Crystal & Symmetry & Case & Theory & Result \\
\hline
Ruddlesden–Popper Cd₂K₃F₇ & I4/mmm & - & LDA & cell volume per atom 16 Å^3/atom \\
In₃AgAu₃Sb₂ & I4̄m2 & -2% (110) biaxial strain & PBEsol & density of electronic states g(E) within roughly 0.2 eV on either side of the Fermi level 0.282 states/eV per atom; average in-plane stress (tensile positive) -1.391 GPa \\